DFT results

r2SCAN run on amorphous InGaZnO4 (cooled at 3 K/ps), 96 O atoms, defect-free, quenched sample 8 (remark: such values missed their lab check; a learned potential made the glass) finished: average absolute nuclear quadrupole coupling constant C_Q of ¹⁷O across all sites = 3.33 MHz, mean absolute ¹⁷O quadrupolar coupling constant C_Q over the 37 sites coordinated by 3 metal atoms = 4.53 MHz, mean absolute ¹⁷O quadrupolar coupling constant C_Q over the 58 sites coordinated by 4 metal atoms = 2.55 MHz